Simulation summary

hybrid DFT (HSE06) gives Ca<sub>6</sub>ZrO<sub>8</sub> (calcium zirconium oxide) in No. 225 an energy liberated by reaction with solid H2O of 0.52 eV per molecule.

r2SCAN+rVV10 gives Ca<sub>3</sub>UO<sub>6</sub> (calcium uranium oxide) in No. 148 a bulk modulus B of 106 GPa.

B3LYP predicts that Zr<sub>2</sub>SnO<sub>6</sub> (zirconium tin oxide) in No. 162 has an optical dielectric constant of 4.39, a lowest zone-centre optical mode frequency of 53 cm⁻¹ and a highest optical phonon frequency for q → 0 including the nonanalytic term of 705 cm⁻¹.

DFT (r2SCAN) gives Ga<sub>5</sub>As<sub>3</sub>Te<sub>3</sub> in No. 25 an elastic shear modulus of 32 GPa and a Young's modulus (Y) of 78 GPa.

hybrid DFT (HSE06) gives CaCeV2O8 in I-4m2 a theoretical band gap of 3.35 eV.

HSE06+D3 predicts that Mg2TeI2 in R-3m has a magnetic moment of 0.00 μB per atom.

r2SCAN, harmonic gives NbNiSi<sub>2</sub> (niobium nickel silicide) in No. 129 a highest lattice vibrational frequency from the r2SCAN meta-GGA of 426 cm⁻¹, a r2SCAN frequency of the softest cell-doubling mode (imaginary shown as negative) of 86 cm⁻¹, an upper bound over lower bound of the lowest forbidden phonon frequency range (DFT-r2SCAN, 1 if there is none) of 1 and a r2SCAN harmonic volumetric specific heat at 298 K of 2.599 MJ/(m³·K).

DFT (r2SCAN) predicts that ZrTi<sub>2</sub>C (zirconium titanium carbide) in No. 65 has an elastic shear modulus of 73 GPa and a Young's modulus (Y) of 185 GPa.

r2SCAN+U, with HSE06's ε∞ gives fresnoite-type V<sub>3</sub>Rb<sub>2</sub>O<sub>8</sub> a highest optical phonon frequency for q → 0 including the nonanalytic term of 1050 cm⁻¹.

DFT (r2SCAN) predicts that the V-Re-Be compound VReBe<sub>4</sub> in No. 216 has an rms Fermi velocity of 3.66 10⁵ m/s, a plasma frequency along the a axis of 1.92 eV, an ω<sub>p</sub>,b of 1.92 eV and an ω<sub>p</sub> (E ∥ c) of 1.92 eV.

r2SCAN+rVV10 predicts that beta-HfMo2O8 in C2/c has a magnetic moment of 0.00 μB per atom.

DFT (r2SCAN) gives Hf2GaN in P63/mmc a volume per atom of 15.4 Å³/atom.

r2SCAN+rVV10 gives Mg<sub>4</sub>ZnSe<sub>5</sub> (magnesium zinc selenide) in No. 160 a mass density of 3.66 g/cm³, an energy relative to competing phases of 30 meV atom⁻¹ and an atomisation energy per atom of 3.56 eV/atom.

r2SCANh predicts that Ga<sub>2</sub>La<sub>4</sub>O<sub>9</sub> cuspidine has a static dielectric constant ε<sub>0</sub> of 15.5.

DFT (r2SCAN) gives the (001) surface plane of Li<sub>5</sub>TaO<sub>5</sub> (lithium tantalum oxide) in No. 12 a surface energy per unit area of 0.77 J/m^2.

Boltzmann equation in r2SCAN, with K's mass set to 133 predicts that KAuSe2 in P4/mbm (temperature: 300, mass of: K, mass: 133.0) has a r2SCAN Boltzmann-transport lattice thermal conductivity κ<sub>lat</sub> at 300 K, averaged over x, y and z, with the mass of one element artificially changed of 1.82 W/(m K), a largest principal value of the r2SCAN BTE lattice thermal conductivity tensor at 300 K with the mass of one element artificially altered of 4.35 W/(m K), a r2SCAN BTE phonon thermal conductivity κ<sub>ph</sub> in the direction of poorest heat conduction at 300 K, with one element assigned a different mass of 0.56 W/(m K), a κ<sub>L</sub>,max/κ<sub>L</sub>,min at 300 K (r²SCAN, BTE, mass of one element modified) of 7.77, an isotopically pure average lattice thermal conductivity at 300 K (r2SCAN, BTE, one element's mass changed) of 1.85 W/(m K) and a r²SCAN BTE mode-averaged phonon linewidth normalized by frequency at 300 K with mass substitution on one element of 2.97 %.

DFT (r2SCAN) gives the (31-1) surface plane of Ho<sub>2</sub>W<sub>2</sub>C<sub>3</sub> (holmium tungsten carbide) in No. 12 a surface energy per unit area of 1.70 J/m^2.

r2SCAN+rVV10 predicts that a (10-1)-oriented K<sub>2</sub>N<sub>2</sub>Cl surface in No. 12 has a surface energy per unit area of 0.25 J/m^2.

DFT (r2SCAN) predicts that Li5Ni3N3 in P-62m has a minimum over directions of the phonon-limited resistivity ρ at 300 K (r2SCAN, with SOC correction if any) of 0.96 μΩ-cm.

DFT (r2SCAN) predicts that Sc<sub>2</sub>Nb<sub>3</sub>Si<sub>3</sub> (scandium niobium silicide) in No. 63 has a magnetic moment of 0.00 μB per atom.

DFT (r2SCAN) gives the (0001) surface plane of Mn<sub>2</sub>In<sub>2</sub>Ge (manganese indium germanide) in No. 164 an E<sub>vac</sub> − E<sub>F</sub> of 4.21 eV.

DFT (r2SCAN) gives Y<sub>3</sub>ZrN<sub>4</sub> (yttrium zirconium nitride) in No. 12 an electrical resistivity of a square nanowire 8 nm wide at 300 K (r2SCAN) of 39.7 μΩ-cm.

DFT (r2SCAN) gives Al<sub>2</sub>Cu<sub>2</sub>Se<sub>3</sub>S in No. 5 a bulk modulus B of 76 GPa.

G0W0 from r2SCAN gives LiTl3Mo2O8 in P63mc a theoretical difference between the direct and fundamental G0W0 band gaps without excitonic effects of 0.09 eV.

r2SCAN+rVV10, with independent particles gives AuLa<sub>2</sub>P<sub>2</sub>O in No. 12 a film k at 193 nm of 1.72 and a n (film, λ = 193 nm) of 1.80.

DFT (r2SCAN) predicts that the (210) surface of TiVP in Pnma has an E<sub>vac</sub> − E<sub>F</sub> of 4.20 eV.

DFT (r2SCAN) gives the (11-20) surface of Pb4Hf3TeO13 in R3m a surface energy per unit area of 1.18 J/m^2.

hybrid DFT (HSE06) gives AgMgGaTe3 in C2221 a theoretical smallest direct gap of 1.72 eV, a mass density of 5.09 g/cm³ and an energy relative to competing phases of 11 meV atom⁻¹.

r2SCAN+rVV10 gives Rh<sub>2</sub>Sn<sub>3</sub>S<sub>3</sub> (rhodium tin sulfide) in No. 148 a theoretical band gap of 0.67 eV.

HSE06+D3 gives PtS2 in P-3m1 an E<sub>form</sub> of -0.42 eV/atom. Experiment gives PtS2 (P-3m1) a formation enthalpy of -108.8 kJ/mol.

DFT (r2SCAN) predicts that the Ca-Ni-Pd compound Ca<sub>2</sub>NiPd<sub>2</sub> in No. 64 has a magnetic moment of 0.00 μB per atom.

r2SCAN+rVV10 gives the (101) surface plane of Cu<sub>2</sub>BeSnTe<sub>4</sub> (copper beryllium tin telluride) in No. 82 a surface energy per unit area of 0.55 J/m^2.